According to SevenNet-0 (machine-learned potential), Ge₃Si₅ (I-42m) has an average volume per atom of 21.5 Å³ per atom.
According to r2SCAN+D3(BJ), LiO₈ (Cm) (at 6 GPa) has an average volume per atom of 9.0 Å³ per atom.